[LDA] GeSiC2 [R3m, No. 160], (11-20) surface, 9.5 Å thick hydrogen-passivated film: IP = 4.95 eV